DFT results

Calculations on W2TeSe3 in P-6m2 with r²SCAN+rVV10 yield an elastic constant C11 of 188 GPa, an elastic constant C12 of 37.7 GPa, an elastic constant C13 of 11.2 GPa, an elastic constant C33 of 48.0 GPa and an elastic constant C44 of 16.6 GPa.
With r2SCAN, we obtain for Ni5Pt4Cu in C2/m a magnitude of the Ni spin magnetic moment with spin-orbit coupling of 0.90 μ_B, a magnitude of the Pt spin magnetic moment with spin-orbit coupling of 0.32 μ_B and a net spin magnetic moment including spin–orbit interaction of 5.42 μB per formula unit.